Computed values

Cs2Li2BrCl3 (P-4m2); DFT (PBEsol) (remark: doubtful: the cell and its end members may not have kept one structure); energy of mixing from CsLiBr2 and CsLiCl2 in the P4/nmm structure 9.119 meV/atom